When polar orthorhombic (Pca21) HfO2 with Y on 6.25% of the cation sites and compensating vacancies on 1.56% of the O sites, with the dopants filling adjacent cation planes in turn, normal to the polar phase's b axis (stress-free, Hf30Y2O63 cell) is calculated with r2SCAN+rVV10 (remark: not checked against measurements), the VRH bulk modulus is 216 GPa and the VRH shear modulus is 111 GPa.
When the breaking of the Y-O bond in a cluster model of Y2O3, Y(OH)F(H2O)-OY(OH)2(H2O), by HF with H3O⁺ participation in the aqueous phase (1 M pre-complexed etchant, +3 explicit H2O, new metal-ligand bond forms first) is calculated with LC-ωPBE-D3(BJ)/SMD//B3LYP-D4 (remark: this method missed its lab check; includes the metal's uptake of water; the metal may hold too few waters; forms with a further bridge, which can be much lower, were left out), the relative Gibbs energy of the pre-reactive complex (25 °C, separated reactants as zero) is -194.9 kJ/mol and the product-complex free energy at 25 °C, referenced to the free reactants is -192.6 kJ/mol.
We ran r2SCAN+rVV10 on the etch step H2O2(g) → H2O (near the surface, with no covalent bond to it) + O (on the site's neighbour Si and a further Si), with the surface's Si-Si parted (the first reaction of H2O2 near the Ge-Si back bond of (*Ge)(*Si)(*SiH)GeH) on Si0.5Ge0.5(100)-2×1 with one H saturating the dangling bond of each dimer atom (near the site: one Si that starts bonded to Si at 2.34, Si at 2.36, Si at 2.39 and Ge at 2.40 Å, 1.22 nm² cell) (remark: one random arrangement of the alloy) and found that its scissile O–O bond length in the transition-state geometry is 1.73 Å and its ν_imag(TS) (lower bound) is 399 cm-1.
When the step SiH2I2* → SiH2I* + I* on Si-precovered CsCl-type RuSi(110) (Ru/Si termination, 14.4 Si nm⁻²) (in-plane cell area 0.97 nm²) is calculated with harmonic transition-state theory on optB88-vdW//rev-vdW-DF2 (remark: the same calculation in rev-vdW-DF2 missed its lab check on clean surfaces' barriers), the log10 of the forward rate constant in s⁻¹ at 200 °C is 5.3, the log10 of the forward rate constant in s⁻¹ at 300 °C is 6.6, the log10 of the forward rate constant in s⁻¹ at 400 °C is 7.5 and the log10 of the reactive sticking coefficient at 300 °C is -4.9.
We ran PBEsol ΔSCF on r2SCAN+rVV10 geometries on a surface Mg atom (bonded to 5 O, and to N of the adsorbate; 0.2 Å above the adsorbate-free surface's top heavy atom; one of 3 alike) beside intact adsorbed Zr(NMe2)4 on clean MgO(100) (surface coverage 0.71 nm⁻²) (remark: its lab check passed, but had no case like this) and found that its Mg 2p3/2 core-level shift with respect to the substrate line is 0.33 eV.
We ran ωB97M-V//ωB97X-D3(BJ) on gaseous CrCp(CO)(NO) (name: carbonyl(cyclopentadienyl)(nitrosyl)chromium) (remark: not checked against measurements; spin-contaminated; a ground state's spin is unsure) and found that its adiabatic ionization energy is 7.16 eV.
When WC (space group P-6m2) (WC structure, strained along the (11-20) normal, in-plane lattice vectors fixed) is calculated with DFT-r2SCAN, the energy relative to the unstrained structure at 18% tensile strain is 519.8 meV/atom, the energy relative to the unstrained structure at 21% tensile strain is 663.3 meV/atom, the energy relative to the unstrained structure at 24% tensile strain is 812.5 meV/atom, the energy relative to the unstrained structure at 27% tensile strain is 964.6 meV/atom, the energy relative to the unstrained structure at 30% tensile strain is 1117.2 meV/atom and the energy relative to the unstrained structure at 33% tensile strain is 1268.4 meV/atom.
When the recoil ejection of F from the surface of fluorinated bixbyite In2O3(111), with 3.4 bridging F per nm² (kick along the outward normal to the F atom, which has 3 F-In bonds to the surface and lies 0.32 Å below the highest atom, 1.78 nm² cell at 0 K) is calculated with RPBE on r2SCAN geometries (remark: not checked against measurements), the energy required to fully detach neutral F without re-optimisation of any atomic positions is 5.11 eV.
When the recoil ejection of HfF(OH) from the surface of amorphous HfO2 with 6.7 OH per nm², then modified (added HF: 1.7 per nm²) (kick along the outward normal to the group HfF(OH) as a whole, which has 4 Hf-O bonds to the surface and whose Hf lies 2.06 Å below the highest atom, 1.19 nm² cell at 0 K) is calculated with r2SCAN+rVV10 on r2SCAN geometries (remark: not checked against measurements; a learned potential made the glass), the E_removal (neutral HfF(OH) to infinite separation, unrelaxed) is 16.25 eV.
When the boron–vacancy complex (BSi–VO) in HfSiO4 (space group I41/amd) (charge +1, Cs symmetry, local vibrational mode: the 2nd highest of 3) is calculated with PBEsol at r2SCAN's lattice (remark: its lab check passed, but had no case like this; may lie within the host's longitudinal optical band), the harmonic vibrational frequency is 1153 cm-1.
We ran r2SCAN ΔSCF on r2SCAN+rVV10 geometries on a C atom (in C6H17HfN2O; bonded to 3 H and N; one of 2 alike) of the adsorbed product of the step O-Hf(NEtMe)3* + H2O → O-Hf(NEtMe)2(OH)* + HNEtMe (earlier: Hf(NEtMe)4 binds at O-H and loses NEtMe as HNEtMe) on hydroxylated (0001) surface of hexagonal La2O3 with 10.0 OH groups per nm² (surface coverage 0.83 nm⁻²) (remark: not checked against measurements; one of several forms of this termination; the surface is metastable, as it has a lower form; the product may have lower forms) and found that its initial-state term of the C 1s BE shift, ref. C bonded to 3 H and N in gaseous Hf(NEtMe)4 (average of 4 such atoms) is -0.72 eV.
We ran r2SCAN+rVV10 on a C atom (in C5H5; bonded to H and 2 C; one of 4 alike) of the adsorbed product of the step Si-H* + CoCp2 → Si-C5H5* + CoH(C5H5) on silicon (100) surface in the 2×1 reconstruction with one hydrogen atom bonded to each dimer atom (surface coverage 0.85 nm⁻²) (remark: the product may have lower forms) and found that its bonded C–H distance is 1.08 Å, its smallest bond length d(C–C) is 1.36 Å, its length of the longest carbon–carbon bond is 1.44 Å and its height above the topmost non-hydrogen atom of the adsorbate-free surface is 2.4 Å.